DFT results

hybrid DFT (HSE06) predicts that trigonal antimony(III) iodide (P-31m) has a calculated bandgap of 2.34 eV. Experiment gives SbI3 (R-3) a band gap of 2.2 eV.